{"formula": "LaO3Sc", "sg": "P3m1, trigonal", "xc": "PBEsol", "electron effective mass [m_e]": 1.01}
{"formula": "δ-B2H8Mg", "xc": "optB86b-vdW", "electron effective mass [m_e]": 0.62}
{"formula": "CFKO3Sr", "sg": "P-6m2, hexagonal", "xc": "r²SCAN", "electron effective mass [m_e]": 0.61}
{"formula": "NbO4Y", "sg": "I-4m2, tetragonal", "case": "uniaxial strain ∥ [110]: +1%", "xc": "PBEsol", "remark": "doubtful", "electron effective mass [m_e]": 0.46}
{"formula": "cubic AlLaO3", "sg": "Pm-3m, cubic", "xc": "PBEsol", "electron effective mass [m_e]": 0.54}
{"formula": "Mg3O7Ti2", "sg": "Cmc21, orthorhombic", "case": "(001) plane strained biaxially by +1.2%", "xc": "PBEsol", "electron effective mass [m_e]": 2.67}
{"formula": "ordered Mg0.25Zn0.75O", "sg": "Cm, monoclinic", "case": "(100) plane strained biaxially by -4.5%", "xc": "r²SCAN", "electron effective mass [m_e]": 0.25}
{"formula": "ordered W0.25Mo0.75Se0.5Te1.5", "sg": "Imm2, orthorhombic", "case": "shear strain of +1.5% between the [001] and [100] directions", "xc": "PBE", "electron effective mass [m_e]": 0.78}
{"formula": "ordered Al0.5In1.5O3", "sg": "R-3, rhombohedral", "xc": "LDA", "electron effective mass [m_e]": 0.22}
{"formula": "O6SnSr2Zr", "sg": "I4/m, tetragonal", "case": "+1.5% (001) biaxial strain, out-of-plane dimension fixed", "xc": "r²SCAN", "electron effective mass [m_e]": 0.51}
{"formula": "19H-CSi", "case": "(10-10) plane strained biaxially by +1%", "xc": "GFN1-xTB (tight binding)", "electron effective mass [m_e]": 0.62, "lab value": "unstrained CSi (α, wurtzite, P63mc): electron mass 0.6 m_e"}
{"formula": "Mg2O6SiTi", "sg": "R3, rhombohedral", "case": "uniaxial [0001] strain of -3.6%, laterally clamped", "xc": "PBEsol", "electron effective mass [m_e]": 2.25}
{"formula": "In4Ga3ScN8", "sg": "Pm", "xc": "PBE", "electron effective mass [m_e]": 0.09}
{"formula": "O6ScSn2Ta", "sg": "Fm-3m, cubic", "xc": "WC", "electron effective mass [m_e]": 0.24}
{"formula": "SSn", "case": "two-dimensional (2D) nanosheet", "xc": "PBE", "electron effective mass [m_e]": 0.94}
{"formula": "HfO8Si2Sn", "sg": "I-4m2, tetragonal", "xc": "PBE", "electron effective mass [m_e]": 0.42}
{"formula": "BaHf2O6Pb", "sg": "Amm2, orthorhombic", "xc": "PBE", "electron effective mass [m_e]": 0.97}
{"formula": "Al3As2P", "sg": "P3m1, trigonal", "xc": "LDA", "electron effective mass [m_e]": 0.32}
{"formula": "theta-Al2O3", "sg": "C2/m", "case": "+0.8% uniaxial strain along [010]", "xc": "BLYP+D3(BJ)", "electron effective mass [m_e]": 0.41}
{"formula": "Pb2ZrTiO6", "sg": "Pmm2", "xc": "vdW-DF-cx", "remark": "doubtful", "electron effective mass [m_e]": 0.93}
{"formula": "ordered W0.5Mo0.5O2", "sg": "Cm, monoclinic", "case": "at p = 3 GPa", "xc": "rev-vdW-DF2", "remark": "doubtful", "electron effective mass [m_e]": 0.64}
{"formula": "monoclinic HNaO", "case": "(001) plane strained biaxially by +2%", "xc": "PBE+D4", "electron effective mass [m_e]": 0.47}
{"formula": "HfSiC2", "sg": "Cm", "xc": "LDA", "electron effective mass [m_e]": 0.65}
{"formula": "In2MgO6Si", "sg": "P-6m2, hexagonal", "xc": "PBE", "electron effective mass [m_e]": 0.18}
{"formula": "ordered AlSe0.75S0.25", "sg": "P3m1, trigonal", "xc": "PBEsol+D3", "electron effective mass [m_e]": 0.76}
{"formula": "ordered In0.25Al0.75P", "sg": "Pm, monoclinic", "xc": "GLLB-SC", "electron effective mass [m_e]": 0.33}
{"formula": "OsPSb", "sg": "Pmn21, orthorhombic", "xc": "BLYP", "electron effective mass [m_e]": 0.65}
{"formula": "ordered Si2.5Ge0.5N4", "sg": "Pm, monoclinic", "case": "(001) plane strained biaxially by +2%", "xc": "PBE+D3", "electron effective mass [m_e]": 0.51}
{"formula": "defect chalcopyrite Ga2Se4Zn", "case": "shear strain of +0.75% between the [110] and [001] directions", "xc": "optB88-vdW", "electron effective mass [m_e]": 0.12}
{"formula": "CdZnSSe", "sg": "Pmm2", "case": "at 0.5 GPa", "xc": "PBE", "electron effective mass [m_e]": 0.11}
{"formula": "GeO6Si2", "sg": "C222, orthorhombic", "case": "same cell size and shape as SnSi2O6", "xc": "LDA", "electron effective mass [m_e]": 0.51}
{"formula": "ordered Hf0.25Zr0.25Ti0.5O2", "sg": "C222, orthorhombic", "case": "+4.5% (001) biaxial strain, out-of-plane dimension fixed", "xc": "PW91", "remark": "doubtful", "electron effective mass [m_e]": 0.93}